Simulation summary

crystal & symmetry & case & functional & remark & result \\
\hline
AgCuZr4 & C2/m & (100) surface, 17.1 Å thick & LDA & - & electronic DOS in a window of about ±0.2 eV centered on the Fermi energy 1.067 states/eV per atom \\
MoTe2 (molybdenum ditelluride) & - & substitutional As on the Te site in a sheet, x_As = 7.14% & GGA-PBE & doubtful: the moment doesn't fit the electron count, so bands are partly filled on this k-mesh & M_tot per cell 0.554 Bohr magnetons; highest spin magnetic moment among all atomic sites 0.049 Bohr magnetons \\
AlGaIn2N4 & Pm & substitutional Cd on the Al site, 1 of 4 replaced & GGA-PBE & - & lattice constant a 5.560 Å; lattice parameter b 3.403 Å; unit-cell parameter c 5.886 Å; mean dopant–neighbour distance over the 4 closest atoms 2.289 Å; per-atom volume change ΔV/V0 2.543 % \\
Cu5Zn2 & C2/m & - & PET-OMat-S (machine-learned potential) & without LO-TO splitting & maximum zone-center phonon frequency (no LO-TO splitting) 218 cm⁻¹ \\